First-principles data

ZnInGaO$_{4}$ in R3m, no. 160, beryllium-for-gallium substitution (Be$_{\mathrm{Ga}}$), ordered approximant, net defect charge +1 e
functional: HSE06
Be self-force constant along the softest principal axis: 10.0 eV/Å²
Be self-force constant in the principal direction of intermediate stiffness: 13.5 eV/Å²
on-site force constant of Be along the stiffest direction: 16.1 eV/Å²